Computed values

We ran HSEsol on the (001) surface of Tl2Pd3Se4 [Fmmm] (12.0 Å film) and found that its CBM depth below vacuum is 3.93 eV.
We ran PBEsol on a neutral interstitial hydrogen atom in Pt₃CrY₂Si₄ [P4̄m2] (30-atom cell, from the pure elements) and found that its E_f is -0.20 eV.
We ran MS-B86bl on USiSe (100) [I4/mmm] (7.7 Å film) and found that its computed band gap is 0.00 eV.
We ran SevenNet-0+D3(BJ) (machine-learned potential) on Zn₂Mo₃N (001) [P4₁32] (8.4 Å film) and found that its E_surf is 2.80 J m⁻².
We ran PBEsol+D3(BJ) on a germanium substitutional on nitrogen (5-fold site) in Li₂CsH₆N₃ [Cmcm] (1 in 12) and found that its computed energy separation between the highest filled and lowest empty states is 0.745 eV.
When a sheet of InSb₅Te₉ [Cm] (2 layers) is calculated with HSE06+D3, the mean nearest-neighbour (NN) spacing is 2.974 Å, the out-of-plane distance between the outermost atoms is 17.63 Å and the mean interlayer d-spacing is 10.31 Å.
We ran PBEsol on Zn₃Cd₂S₃Se₂ [Imm2] and found that its volume is 22.5 Å³/atom.
We ran HISS on AlNiCoTa (110) [F4̄3m] (4.2 Å film) and found that its D(E) averaged from about 0.2 eV below to about 0.2 eV above EF is 0.870 states/eV per atom.
When HfLi₂Br₆ [P3̄1m] is calculated with SevenNet-0+D3(BJ) (machine-learned potential), the volume is 25.7 Å³/atom.
We ran r2SCAN+D3(BJ) on a sulfur substitutional on tellurium (site 2 of 3) in Pt₃HfSe₅Te₃ [P3m1] (1 in 9) and found that its D(E) averaged from about 0.4 eV below to about 0.4 eV above EF is 0.265 states/eV per atom.
We ran TPSS on a tellurium substitutional on iodine in BiSeI [Pnma] (1 in 8) and found that its total spin moment per cell is 1 μB and its maximum local spin moment is 0.381 μB.
We ran BEEF-vdW on a neutral N vacancy (site 1 of 2) in YHf2N3 [Immm] (30-atom cell, from the pure elements) (remark: doubtful: it includes the strain energy of another functional's geometry) and found that its E_f is 3.38 eV.
We ran LDA on the neutral mercury vacancy in Hg₂CdS₃ [C2] (24-atom cell, from the pure elements) (remark: doubtful: it includes the strain energy of another functional's geometry) and found that its E_f is 1.97 eV.
We ran PBEsol on a scandium substitutional on titanium in L12 Pt₃Ti (1 in 8) (remark: doubtful) and found that its substitution energy E_sub is -1.16 eV.
When the (10-10) surface of IrCo2NiGa4 [R-3m] (5.9 Å film) is calculated with PBEsol, the WF is 4.61 eV.
When Rh₃MnSc₂ (100) [Cmmm] (4.4 Å film) is calculated with HSEsol, the total magnetic moment per atom is 0.81 μB/atom.
When BaCa₂La₃Ge₃Sn₃ [C2] is calculated with SevenNet-0 (machine-learned potential), the G_VRH is 14.23 GPa, the Hill-averaged Young's modulus is 38.49 GPa, the Γ-point frequency of the computational cell's topmost phonon branch is 140.0 1/cm, the formation energy referenced to the Amm2 phases of CaLaGeSn and BaLaGeSn is 7.973 meV/atom, the Poisson's ratio νH in the Hill approximation is 0.352 and the longitudinal sound speed in the polycrystalline material is 3.370 km s⁻¹.
When the neutral barium vacancy in ordered Ba₀.₇₅Sr₀.₂₅Au [Im3̄m] (32-atom cell, from the pure elements) is calculated with HSE06 (remark: doubtful: it includes the strain energy of another functional's geometry), the E_f is 1.46 eV.
When Bi₂AgCu₃O₆ [P2₁/c] is calculated with r2SCAN, the D(E) averaged from about 0.4 eV below to about 0.4 eV above EF is 0.380 states/eV per atom, the G_VRH is 20.12 GPa, the Hill-averaged Young's modulus is 56.70 GPa, the Γ-point frequency of the computational cell's topmost phonon branch is 567.2 1/cm, the Poisson's ratio νH in the Hill approximation is 0.409 and the longitudinal sound speed in the polycrystalline material is 4.004 km s⁻¹.
We ran PET-OMat-S (machine-learned potential) on the (11-20) surface of Sc4PtNi2Au [R-3m] (4.6 Å film) and found that its E_surf is 1.06 J m⁻².
When the neutral selenium vacancy (site 1 of 4) in Sb₆S₂Se₄Te₃ [P1] (30-atom cell, from the pure elements) is calculated with HSE06+D3(BJ) (remark: doubtful: it includes the strain energy of another functional's geometry), the E_f is 1.48 eV.
We ran r2SCAN on NiIr₄Ru₄ (110) [I4/mmm] (11.3 Å film) and found that its mean nearest-neighbour (NN) spacing is 2.596 Å, its film thickness (nucleus to nucleus) is 9.345 Å and its shortest interatomic distance is 2.583 Å.
When RhIrW₂ (100) [I4/mmm] (3.9 Å film) is calculated with HSE06, the D(E) averaged from about 0.2 eV below to about 0.2 eV above EF is 0.570 states/eV per atom.
We ran BLYP on Ca2Zn3 [Immm] and found that its volume is 23.4 Å³/atom.
When a sheet of PdNb2Te6 [C2/m] (2 layers) is calculated with rVV10, the WF is 4.82 eV.
When Zn₂Cd₃Se₃Te₂ [Cm] is calculated with Stillinger-Weber (force field), the volume is 27.9 Å³/atom.
We ran r2SCAN on Cu₃NiCo₃ (010) [Imm2] (3.5 Å film) and found that its WF is 4.59 eV.
We ran rVV10 on Ge3Bi12Si2Te19 [Cm] (close pair) and found that its computed energy separation between the highest filled and lowest empty states is 0.168 eV.
When Fe5Si3 [P63/mcm] is calculated with r2SCAN, the maximum local spin moment is 2.326 μB. Measurements on it find an ordered moment of 1.55 μB (Mn5Si3 type, for Fe, other of two inequivalent Fe sites).
When Co₃RhMn₄ [I4/mmm] is calculated with r2SCAN, the cell length a is 4.084 Å, the unit cell dimension c is 11.62 Å, the mass density is 8.556 g/cm^3, the mean nearest-neighbour (NN) spacing is 2.491 Å and the shortest interatomic distance is 2.476 Å.
We ran HSE06 on a (110) film of HgPt (about 8 Å thick, with Mn for the outermost Hg) and found that its computed band gap is 0.00 eV.
We ran PBEsol on a magnesium substitutional on aluminum in AlIn₂Sb₃ [P1] (1 in 6) and found that its D(E) averaged from about 0.4 eV below to about 0.4 eV above EF is 0.399 states/eV per atom.